Simulation summary

compound  space group  system  theory  result  experiment
Ag₃SbTe₃  #148  -  r²SCAN + SOC  valence spin splitting 0.00 meV; valence spin splitting coefficient α 0.00 eV Å; conduction spin splitting 0.00 meV; conduction spin splitting coefficient α 0.00 eV Å  -
Zr₁₀Bi₇  #162  -  DFT (r2SCAN)  interband ε2 (3 eV) 13; interband ε2 (5 eV) 15  -
Mg₂ZrRh₄Ge  #123  -  DFT (r2SCAN)  elastic constant (C11) 261 GPa; elastic constant (C12) 108 GPa; elastic constant (C13) 145 GPa; elastic constant (C33) 220 GPa; elastic constant (C44) 74.8 GPa; elastic constant (C66) 94.5 GPa  -
Ca₂Au₇  #63  -  DFT (r2SCAN)  interband ε2 (0.5 eV) 104; interband ε2 (0.75 eV) 72; interband ε2 (1 eV) 34; interband ε2 (1.25 eV) 25; interband ε2 (1.5 eV) 23; interband ε2 (2 eV) 13  -
Cu₂FeSnS₄ (copper iron tin sulfide)  #121  -  r²SCAN shifted to the HSE06 gap  refractive index at long wavelengths 2.99; electronic permittivity 8.95; refractive index at 589 nm 3.52; birefringence at long wavelengths 0.041; birefringence at 589 nm 0.483; onset of direct absorption at 1 per μm 1.57 eV  -
LaIr₂Al₃  #12  -  DFT (r2SCAN)  absorption of a small sphere in water (400 to 700 nm) 20 μm²/μm³; absorption of a small sphere in water (700 to 1350 nm) 4.6 μm²/μm³  -
Li₆FeN₄  #137  -  r²SCAN shifted to the HSE06 gap  computed onset above band gap 0.74 eV; onset of direct absorption at 10 per μm 2.60 eV; direct absorption at 589 nm 0.00 per μm; efficiency of an ideal solar cell 0.5 μm thick by direct absorption 8.7 %  -
SrPTe3  P21/c  -  r²SCAN+rVV10  computed band gap 1.42 eV  -
Ba2CuO2Cl  R-3m  -  DFT (r2SCAN)  hole mass (in the ab plane) 8.6 m_e  -
BaMgAu₂In  #119  -  DFT (r2SCAN)  interband ε2 (3 eV) 7.7; interband ε2 (5 eV) 5.8  -
Ca₂Ir₄AlSi₃  #115  Ir-193 Moessbauer spectrometry  DFT (r2SCAN)  mean isomer shift against Ir metal 0.85 mm/s  -
YCuIn  P63/mmc  -  DFT (r2SCAN)  interband ε2 (3 eV) 7.1; interband ε2 (5 eV) 7.8  -
Cs₂Ni₂PaS₄  #12  -  r²SCAN shifted to the HSE06 gap  refractive index at 589 nm (nearly perpendicular to the ac plane) 2.74; refractive index at 589 nm (at 8° from c) 2.61; refractive index at 589 nm (perpendicular to the bc plane) 3.41  -
Y₆AgS₅  #12  -  DFT (r2SCAN)  plasma frequency 2.67 eV; rms Fermi velocity 3.93 ×10⁵ m/s; resistivity times mean free path 29.1 ×10⁻¹⁶ Ω m²; lowest plasma frequency 2.35 eV; highest plasma frequency 2.90 eV; resistivity times mean free path along best axis 25.2 ×10⁻¹⁶ Ω m²  -
SmZnTl  #194  -  DFT (r2SCAN)  elastic constant (C11) 148 GPa; elastic constant (C12) 44.8 GPa; elastic constant (C13) 40.6 GPa; elastic constant (C33) 87.1 GPa; elastic constant (C44) 54.5 GPa  -
Sr3CaRu2O9  P21/c  -  DFT (r2SCAN)  electrons per atom (filled shells, Ru 4d) 5.5; band centre from the valence band top (filled shells, Ru 4d) -4.26 eV; electrons per atom (filled shells, O 2p) 5.1; band centre from the valence band top (filled shells, O 2p) -2.70 eV  -
TlMnBr₃  #62  -  r²SCAN+U+rVV10 shifted to the HSE06 gap  onset of direct absorption at 1 per μm 3.90 eV; computed onset above band gap 0.58 eV; onset of direct absorption at 10 per μm 4.63 eV; direct absorption at 589 nm 0.00 per μm; efficiency of an ideal solar cell 0.5 μm thick by direct absorption 0.1 %  -
Y₅Al₃  #193  -  DFT (r2SCAN)  site moments (Al) 0.03 μB  -
BaPaPO2  P4mm  -  r²SCAN + SOC  valence spin splitting 0.00 meV; valence spin splitting coefficient α 0.07 eV Å; conduction spin splitting 150 meV  -
EuCuBi  #194  -  r²SCAN+U  mean spins with what they induce (Eu) 6.99 μB  -
Mg₆Ga₅Bi  #65  -  DFT (r2SCAN)  electrons per atom (filled shells, Ga 4s) 1.5; band centre from the Fermi level (filled shells, Ga 4s) -5.99 eV; electrons per atom (filled shells, Ga 4p) 2.8; band centre from the Fermi level (filled shells, Ga 4p) -3.07 eV; electrons per atom (filled shells, Bi 6s) 1.9; band centre from the Fermi level (filled shells, Bi 6s) -11.26 eV  -
YbMnSi₂O₇  #5  -  r²SCAN+U  nearest neighbours (Si–O) 1.62 Å; nearest neighbours (Mn–O) 1.91 Å; nearest neighbours (Yb–O) 2.18 Å  -
KTlRhF₆  #149  -  r²SCAN shifted to the HSE06 gap  refractive index at 589 nm (across c) 0.04; refractive index at 589 nm (along c) 1.62  -
Ba₃Au₃Sn₈  #12  -  DFT (r2SCAN)  states at the Fermi level per eV per atom of its element (Ba 5d) 0.28; states at the Fermi level per eV per atom of its element (Au 5d) 0.072; states at the Fermi level per eV per atom of its element (Sn 5s) 0.028; states at the Fermi level per eV per atom of its element (Sn 5p) 0.32  -
Sr₂CuAs₂  #12  -  r²SCAN+rVV10  interband onset 0.76 eV; sunlight absorbed by an opaque piece 62 %; daylight through a 10 nm film 30 %; width of hyperbolic range 0.00 eV; mean interband ε2 from 800 to 2500 nm 2.1  -
metavariscite AlPO₄·2H₂O  -  -  r²SCAN shifted to the HSE06 gap  refractive index at 589 nm (perpendicular to the ab plane) 1.54; refractive index at 589 nm (along b) 1.56; refractive index at 589 nm (along a) 1.58  refractive index 1.551 (metavariscite, at 589 nm, least principal value)
Ag₂SnBi  #57  -  r²SCAN+rVV10  permittivity at 633 nm (ε1) -22; permittivity at 633 nm (ε2) 17  -
FeCo₂Pt₆  #69  -  DFT (r2SCAN)  electrons per atom (filled shells, Fe 3d) 6.4; band centre from the Fermi level (filled shells, Fe 3d) -3.80 eV; electrons per atom (filled shells, Co 3d) 7.6; band centre from the Fermi level (filled shells, Co 3d) -2.60 eV; electrons per atom (filled shells, Pt 5d) 9.0; band centre from the Fermi level (filled shells, Pt 5d) -3.44 eV  -
Y₂O₂IBr  #99  -  r²SCAN+rVV10  hole mass (in the ab plane) 0.52 m_e  -
Co₃Ni₃Pt  #176  -  DFT (r2SCAN)  plasma frequency 5.21 eV; rms Fermi velocity 3.67 ×10⁵ m/s; resistivity times mean free path 10.5 ×10⁻¹⁶ Ω m²; lowest plasma frequency 5.10 eV; highest plasma frequency 5.42 eV; resistivity times mean free path along best axis 8.24 ×10⁻¹⁶ Ω m²  -
BaCuSi₄O₁₀ (Han blue)  #130  -  r²SCAN+U  nearest neighbours (Si–O) 1.59 Å; nearest neighbours (Cu–O) 1.93 Å; nearest neighbours (Ba–O) 2.73 Å  -
Zr₃NiIrPdAl₃  #174  -  DFT (r2SCAN)  states at Fermi level with spin-orbit coupling 0.33 per eV per atom  -